Calculated properties

## amorphous Ru50Nb50, melt-quenched
r2SCAN on PBEsol geometries results
remark: a learned potential made the glass
rough share of the projected density of states at the Fermi level (on Ru): 55 %
rough share of the projected density of states at the Fermi level (on Nb): 46 %

## α-cristobalite SiO2(101) with a single-silanol density of 4.9 nm⁻², band of the antisymmetric C-H stretch of CH3 bonded to O (4 modes per cell) at the reacting site after the step O-Hf(OMe)3* + H2O → O-Hf(OH)(OMe)2* + MeOH (earlier: Hf(OMe)4 monomer binds at O-H and loses OMe as MeOH), cell area 1.6 nm²
rev-vdW-DF2 results
remark: such values missed their lab check in r2SCAN+rVV10; the product may have lower forms
harmonic wavenumber (intensity-weighted mean): 2975 cm-1

## β-Si3N4(0001) surface with 6.0 NH2 and 6.0 NH groups per nm², surface N atom (bonded to H and Si, and to N of the adsorbate; level with the adsorbate-free surface's top heavy atom) beside reacted atomic N (turned into NH (with H from the slab, on N)), θ = 0.67 nm⁻²
PBEsol ΔSCF on r2SCAN+rVV10 geometries results
remark: its lab check passed, but had no case like this; other products may be lower
core-level N 1s binding energy (from the vacuum level of the adsorbate-free surface, calibrated to one measured line): 403.38 eV
core-level N 1s binding-energy shift (relative to the substrate's own line): 2.82 eV

## *CH3CH2OH → *CH3CH2O + *H on CH2CHCH2*-precovered Ir(111), 2.9 CH2CHCH2* nm⁻², surface cell area 1.03 nm²
rev-vdW-DF2 results
remark: this method missed its lab check on clean surfaces' barriers
activation barrier from the adsorbed reactant: 0.63 eV

## fluorinated α-Al2O3 (0001) surface with 15.3 bridging F/nm², after uptake of 2.9 HF/nm², reaction HF(g) → HF(surface, split or whole), 1.37 nm² surface cell
rev-vdW-DF2//r2SCAN+rVV10 results
remark: not checked against measurements; a rebuilt layer, which a real surface needn't reach
mean reaction energy (from zero up to this coverage): -0.66 eV
mean reaction energy (from 1.5 per nm² up to this coverage): -0.81 eV

## clean monoclinic HfO2(001) slab, C atom (bonded to 2 H and C, and to O of the surface) of intact adsorbed C2H4, θ = 0.95 nm⁻²
r2SCAN on r2SCAN+rVV10 geometries results
remark: the surface is metastable, as it has a lower form; a bond of the surface opens
Bader charge of C (ground state): 0.46 e
Bader charge of C (with the core hole, counting its charge): -0.56 e
adsorbate's gain of Bader electrons with the core hole (which overstates the charge transfer): 0.65

## Ge (Fd-3m), Mn on Ge's site at the 90° Shockley partial, Burgers vector 1/6⟨112⟩, line along ⟨110⟩, glide plane (111), core structure: glide set, with the single-period reconstruction, one defect per 16.1 Å of line
DFT-r2SCAN results
distance from Mn to its nearest atom (in the bulk, charge -2): 2.44 Å
Löwdin charge of Mn (in the bulk, charge -2): 1.01 e
Hirshfeld moment of Mn (in the bulk, charge -2): 4.19 μB

## nitrogen vacancy near the Si3N4/Si(111) interface, distance to interface 1 = 4.5 Å, in a-Si3N4, Si coordination number 3
DFT-HSE06 results
remark: one site in one model
net spin moment (charge state +1): 0.00 μB
shortest distance across the vacancy, Si-Si (charge state +1): 2.39 Å